DFT results

* Zr2RhIrBi2 (space group Pm): r2SCAN shifted to the HSE06 gap computed absorption threshold measured from the band-gap energy 0.04 eV, photon energy hν at the 10 per micron onset of direct absorption 2.05 eV, 589 nm absorption coefficient due to k-conserving transitions 11 per μm, maximum theoretical PV efficiency for a 0.5-micrometer-thick absorber (direct absorption only) 31.4 %
* CoO2 (space group C2/m): r2SCAN+U shifted to the HSE06 gap computed absorption threshold measured from the band-gap energy 0.22 eV, photon energy hν at the 10 per micron onset of direct absorption 2.35 eV, 589 nm absorption coefficient due to k-conserving transitions 0.00 per μm, maximum theoretical PV efficiency for a 0.5-micrometer-thick absorber (direct absorption only) 14.2 %
* HgFe2Br6Cl2 (space group P-3): r2SCAN+U+rVV10 shifted to the HSE06 gap computed absorption threshold measured from the band-gap energy 0.22 eV, photon energy hν at the 10 per micron onset of direct absorption 2.99 eV, 589 nm absorption coefficient due to k-conserving transitions 0.00 per μm, maximum theoretical PV efficiency for a 0.5-micrometer-thick absorber (direct absorption only) 8.3 %
* CuNpCl6 (space group C2/m): r2SCAN+rVV10 shifted to the HSE06 gap computed absorption threshold measured from the band-gap energy 0.03 eV, photon energy hν at the 10 per micron onset of direct absorption 2.54 eV, 589 nm absorption coefficient due to k-conserving transitions 0.00 per μm, maximum theoretical PV efficiency for a 0.5-micrometer-thick absorber (direct absorption only) 7.4 %
* KGe (space group I4_1/acd): r2SCAN shifted to the HSE06 gap computed absorption threshold measured from the band-gap energy 0.29 eV, photon energy hν at the 10 per micron onset of direct absorption 2.05 eV, 589 nm absorption coefficient due to k-conserving transitions 14 per μm, maximum theoretical PV efficiency for a 0.5-micrometer-thick absorber (direct absorption only) 22.0 %
* CePaN2Te (space group I4mm): r2SCAN shifted to the HSE06 gap computed absorption threshold measured from the band-gap energy 0.15 eV, photon energy hν at the 10 per micron onset of direct absorption 1.90 eV, 589 nm absorption coefficient due to k-conserving transitions 27 per μm, maximum theoretical PV efficiency for a 0.5-micrometer-thick absorber (direct absorption only) 24.2 %
* C6H5IN2O2 (space group P-1): r2SCAN+rVV10 shifted to the HSE06 gap computed absorption threshold measured from the band-gap energy 0.06 eV, photon energy hν at the 10 per micron onset of direct absorption 2.44 eV, 589 nm absorption coefficient due to k-conserving transitions 0.00 per μm, maximum theoretical PV efficiency for a 0.5-micrometer-thick absorber (direct absorption only) 13.5 %
* Ba2LaInSe5 (space group Cmc2_1): r2SCAN+rVV10 shifted to the HSE06 gap computed absorption threshold measured from the band-gap energy 0.14 eV, photon energy hν at the 10 per micron onset of direct absorption 3.45 eV, 589 nm absorption coefficient due to k-conserving transitions 1.5 per μm, maximum theoretical PV efficiency for a 0.5-micrometer-thick absorber (direct absorption only) 20.4 %
* TlBaPb2Cl8 (space group Pmmm): r2SCAN+rVV10 shifted to the HSE06 gap computed absorption threshold measured from the band-gap energy 0.08 eV, photon energy hν at the 10 per micron onset of direct absorption 0.90 eV, 589 nm absorption coefficient due to k-conserving transitions 12 per μm, maximum theoretical PV efficiency for a 0.5-micrometer-thick absorber (direct absorption only) 14.7 %
* YAuSe2 (space group Ima2): r2SCAN shifted to the HSE06 gap computed absorption threshold measured from the band-gap energy 0.18 eV, photon energy hν at the 10 per micron onset of direct absorption 1.88 eV, 589 nm absorption coefficient due to k-conserving transitions 22 per μm, maximum theoretical PV efficiency for a 0.5-micrometer-thick absorber (direct absorption only) 25.4 %
* RbTlCl3 (space group R-3): r2SCAN+rVV10 shifted to the HSE06 gap computed absorption threshold measured from the band-gap energy 0.43 eV, photon energy hν at the 10 per micron onset of direct absorption 2.66 eV, 589 nm absorption coefficient due to k-conserving transitions 0.00 per μm, maximum theoretical PV efficiency for a 0.5-micrometer-thick absorber (direct absorption only) 7.7 %
* CaSi (space group P2_12_12_1): r2SCAN shifted to the HSE06 gap computed absorption threshold measured from the band-gap energy 0.20 eV, photon energy hν at the 10 per micron onset of direct absorption 1.45 eV, 589 nm absorption coefficient due to k-conserving transitions 51 per μm, maximum theoretical PV efficiency for a 0.5-micrometer-thick absorber (direct absorption only) 23.0 %
* LuYN2 (space group R-3m): r2SCAN shifted to the HSE06 gap computed absorption threshold measured from the band-gap energy 0.60 eV, photon energy hν at the 10 per micron onset of direct absorption 1.68 eV, 589 nm absorption coefficient due to k-conserving transitions 19 per μm, maximum theoretical PV efficiency for a 0.5-micrometer-thick absorber (direct absorption only) 16.3 %
* K3AgHf3S8 (space group R-3m): r2SCAN shifted to the HSE06 gap computed absorption threshold measured from the band-gap energy 0.10 eV, photon energy hν at the 10 per micron onset of direct absorption 2.57 eV, 589 nm absorption coefficient due to k-conserving transitions 2.9 per μm, maximum theoretical PV efficiency for a 0.5-micrometer-thick absorber (direct absorption only) 23.4 %
* NaScAt4 (space group P2/m): r2SCAN shifted to the HSE06 gap with spin–orbit coupling computed absorption threshold measured from the band-gap energy 0.08 eV, photon energy hν at the 10 per micron onset of direct absorption 2.50 eV, 589 nm absorption coefficient due to k-conserving transitions 1.6 per μm, maximum theoretical PV efficiency for a 0.5-micrometer-thick absorber (direct absorption only) 29.1 %
* Tl2TiCl5 (space group Pmmm): r2SCAN+U+rVV10 shifted to the HSE06 gap computed absorption threshold measured from the band-gap energy 1.54 eV, photon energy hν at the 10 per micron onset of direct absorption 4.41 eV, 589 nm absorption coefficient due to k-conserving transitions 0.00 per μm, maximum theoretical PV efficiency for a 0.5-micrometer-thick absorber (direct absorption only) 0.2 %